Computed values

crystal; symmetry; method; result
SmSF; P4/nmm; r2SCAN; incompressibility 112 GPa
Cl4GdLi; I41/a; r²SCAN shifted to the HSE06 gap; "no(589 nm) 1.77; refractive index at 589 nm for light polarized along c 1.79"
As4HfNi3PdTiZr; Pm; r2SCAN; N(EF) including spin-orbit coupling 0.19 per eV per atom
Ge2O7V2; C2/c; r²SCAN+U; "electron effective mass along the b axis 5.5 m_0; effective electron mass at 23° to the ab-plane normal 6.7 m_0; effective mass mn* for electrons 23° away from the a axis 44 m_0"